Calculated properties

[rev-vdW-DF2] TiCl₃_ads → TiCl₂_ads + Cl_ads on silicon-terminated TiSi₂(111) with the C54 structure (remark: the saddle has no imaginary mode on a rigid slab; an earlier saddle may be higher; the saddle is mainly another motion than the bond's breaking): length of the breaking Ti-Cl bond in the transition state = 2.62 angstrom, Bader charge on the adsorbate in the transition state (net) = -0.44 e, zero-point energy correction to the forward activation energy = -0.02 eV